First-principles data

Formula, Symmetry, System, Method, Average nearest-neighbor distance ⟨dNN⟩ [Å], Film thickness (nucleus to nucleus) [Å], Smallest interatomic separation [Å]
Ga₂CO(11-20) slab, "P3m1, no. 156", film thickness 5.0 Å, PBE, 1.937, 3.660, 1.910